Computed values

[DD-PBE0 on HSE06 geometries] wurtzite GaN, arsenic substitutional on gallium (As_Ga), charge +1, spin 1/2, about C3v symmetry, nucleus: Ga with 4 N at 1.93 to 1.94 Å, 1.93 Å from the atom with the most spin, mean of 3 alike (remark: this charge is never the stable one): nuclear quadrupole coupling constant (NQCC) of gallium-69 = -5.52 MHz, net spin within the atom's Voronoi cell = 0.002 electrons